{"compound": "cobalt zinc telluride (CoZnTe₂)", "space_group": "R-3m, rhombohedral", "method": "MACE-MPA-0 (machine-learned potential)", "mean atomic volume [Å3/atom]": 21.2}
{"compound": "Pt2SSe3", "space_group": "P2/m", "system": "-3% uniaxial strain along [010]", "method": "PBE+D3(BJ)", "strain energy per atom [meV/atom]": 7.404, "σ_uniaxial (tensile > 0) [GPa]": -4.048}
{"compound": "titanium niobium tantalum silicide (Ti₂NbTaSi₄)", "space_group": "Pmmm, orthorhombic", "system": "(010) in-plane biaxial strain of -1.6%", "method": "PET-OMAD-S (machine-learned potential)", "strain energy per atom [meV/atom]": 8.826, "average in-plane normal stress (+ tensile, − compressive) [GPa]": -6.128}
{"compound": "ordered Hf₀.₅Zr₀.₅O₂", "space_group": "C2/m, monoclinic", "method": "HSE06@PBE", "theoretical bandgap energy [eV]": 6.03}